Q: What does r2SCAN+rVV10 give for Ba$_3$PtSb$_2$ [Pnma, #62]?
A: The shortest Pt–Sb bond length is 2.84 Å and the shortest Ba–Pt bond length is 3.23 Å.

Task: estimate the r2SCAN+rVV10 result for K$_2$NpTe$_3$ [C2/m, #12].
Answer: average K Bader charge 0.79 e, average Np Bader charge 1.74 e and average Te Bader charge -1.11 e

Q: What does r²SCAN give for GaHfRhSc [P4mm, #99]?
A: The per-atom electron population of the occupied Ga(4s) states is 1.2, the gallium 4s band centre (filled states only, Fermi level at zero) is -7.03 eV, the per-atom electron population of the occupied Ga(4p) states is 2.4 and the gallium 4p band centre (filled states only, Fermi level at zero) is -3.02 eV.

Q: What does r2SCAN+rVV10 shifted to the HSE06 gap give for C$_{12}$H$_{14}$Cl$_2$N$_6$O$_4$ [P$\bar{1}$, #2]?
A: The direct absorption onset at α = 1 μm⁻¹ is 3.61 eV, the calculated optical absorption onset relative to E$_g$ is 0.00 eV, the direct absorption onset at α = 10 μm⁻¹ is 4.94 eV, the α at 589 nm (direct transitions only) is 0.00 per μm and the theoretical maximum power conversion efficiency of a 0.5 μm thick solar cell from direct absorption is 0.8 %.